First-principles data

[PBEsol] tetragonal Cu2CdGeSe4: reflectance at 589 nm = 27.44 %, refractive index at 589 nm = 2.977, extinction coefficient at 589 nm = 0.771, refractive index at 193 nm = 2.046, extinction coefficient at 193 nm = 2.087